Simulation summary

At the r²SCAN shifted to the HSE06 gap level, F5 O2 Sc3 [Pnma, No. 62] shows an absorption threshold for vertical transitions at α = 1 μm⁻¹ of 6.86 eV, a computed absorption threshold measured from the band-gap energy of 0.07 eV, an absorption threshold for vertical transitions at α = 10 μm⁻¹ of 7.17 eV, an α at 589 nm (direct transitions only) of 0.00 per μm and a η_max of an ideal 0.5 μm thick solar cell (direct transitions only) of 0.0 %.
At the r²SCAN level, NaCuF5 [C2/c] shows a largest magnetic moment from the spin density integrated over an atomic sphere of 0.41 μB, an average spin splitting in the highest 1 eV of occupied states of 0.012 eV, an average spin splitting within 1 eV above the conduction band minimum of 0.029 eV and a total energy of the lowest non-AM ordering minus that of the lowest AM ordering of -0.1 meV per magnetic atom.
At the r²SCAN level, MgP2O6 (magnesium metaphosphate) [C2/c, No. 15] shows an elastic constant C44 of 69.0 GPa, an elastic constant C55 of 45.9 GPa, an elastic constant C66 of 50.1 GPa, an elastic constant C15 of 1.5 GPa, an elastic constant C25 of -5.6 GPa and an elastic constant C35 of 1.5 GPa.
At the r²SCAN+rVV10 shifted to the HSE06 gap level, Br6 Ca1 Cs1 Y1 [P-31c, No. 163] shows an absorption threshold for vertical transitions at α = 1 μm⁻¹ of 5.91 eV, a computed absorption threshold measured from the band-gap energy of 0.02 eV, an absorption threshold for vertical transitions at α = 10 μm⁻¹ of 5.97 eV, an α at 589 nm (direct transitions only) of 0.00 per μm and a η_max of an ideal 0.5 μm thick solar cell (direct transitions only) of 0.0 %.
At the r²SCAN+rVV10 level, Ga1 S3 Te4 Y8 [R-3m, No. 166] shows a DOS-weighted average of E − EF over occupied Te 5s states of -12.46 eV, a per-atom electron population of the occupied Te(5p) states of 4.6, a DOS-weighted average of E − EF over occupied Te 5p states of -4.06 eV, a per-atom electron population of the occupied S(3p) states of 4.6 and a DOS-weighted average of E − EF over occupied S 3p states of -5.41 eV.
According to r²SCAN, VNi12Ge3 [P4/mmm] has a rigidity modulus of 102 GPa, a Young's modulus E of 265 GPa, a lateral contraction ratio ν of 0.30, a ρ of 9.20 g cm⁻³, a bulk modulus (K) of 220 GPa and a universal anisotropy index A^U of 0.31.
According to r²SCAN+rVV10, Ba3 La3 Mg1 Se8 [R-3m, No. 166] has a DOS-weighted average of E − EF over occupied Se 4p states of -3.49 eV.
According to r²SCAN, vlodavetsite (Ca2Al(SO4)2ClF2·4H2O) has a zz component of the S electric-field-gradient tensor in its principal axis system of 0.113 ×10²¹ V/m², a (Vxx − Vyy)/Vzz at the S site of 0.00, a S quadrupolar coupling magnitude of 0.189 MHz, a highest zero-field quadrupole resonance frequency of the S nuclei of 0.095 MHz, a zz component of the Cl electric-field-gradient tensor in its principal axis system of 3.47 ×10²¹ V/m² and a (Vxx − Vyy)/Vzz at the Cl site of 0.00.
At the r²SCAN level, N1 Sc2 Te1 [R-3m, No. 166] shows a N quadrupolar coupling magnitude of 0.151 MHz, a highest zero-field quadrupole resonance frequency of the N nuclei of 0.113 MHz, a zz component of the Te electric-field-gradient tensor in its principal axis system of 12.3 ×10²¹ V/m² and a (Vxx − Vyy)/Vzz at the Te site of 0.00.
At the r²SCAN+rVV10 level, Rb3Na2US6 [C2/m] shows a uranium site moment of -0.18 μB.
According to r²SCAN shifted to the HSE06 gap, Ba1 Ge2 Hf1 O7 [C2, No. 5] has an absorption threshold for vertical transitions at α = 1 μm⁻¹ of 5.80 eV, a computed absorption threshold measured from the band-gap energy of 0.31 eV, an absorption threshold for vertical transitions at α = 10 μm⁻¹ of 6.66 eV, an α at 589 nm (direct transitions only) of 0.00 per μm and a η_max of an ideal 0.5 μm thick solar cell (direct transitions only) of 0.0 %.
According to r²SCAN, Cd1 Hf1 Na2 O4 [P2/m, No. 10] has an electron effective mass mn* (density of states) of 0.39 mₑ, a 300 K effective density of conduction-band states NC of 6.1e+18 cm^-3, an energy separation to the next conduction band of 1.02 eV, an effective mass of a hole (m*h) of 1.4 mₑ, a valence band DOS mass of 2.9 mₑ and a hole effective density of states (Nv) at room temperature of 1.3e+20 cm^-3.